Calculated properties

formula & system & theory & remark & impurity segregation energy with respect to a substitutional lattice site in bulk Al$_3$Sc (negative if bound) [eV] \\
\hline
Ru substituting for Al at the coincidence interface of Al$_3$Sc(111) with N-terminated wurtzite AlN(000$\bar{1}$) & substituting on the most compressed Al site, one solute atom per 1.16 nm², matched at 4:13 surface cells, rotated by 13.9°, AlN strained by 3.2% and 3.2% & r2SCAN meta-GGA & not checked against measurements; an idealized interface, with no sites tried inside the AlN & 0.09 \\